When La2Ni17 (space group R-3m) is calculated with PET-OMat-S (machine-learned potential), the bulk elastic modulus is 147 GPa.

When Cd2HgTe3 (space group P3m1) is calculated with HSE06, the calculated lowest direct band-gap energy E_dir is 0.485 eV.

When NiAl2 (space group C2/m) (+1.5% biaxial strain parallel to (100)) is calculated with PET-MAD-S 1.6 (machine-learned potential), the E_strain is 4.429 meV atom⁻¹ and the average in-plane stress (tensile positive) is 3.385 GPa.

We ran HSE06+D3 on Ga8TeSe4S3 (space group P3m1) (-1.6% biaxial strain in the (0001) plane) and found that its calculated band-gap energy is 0.95 eV.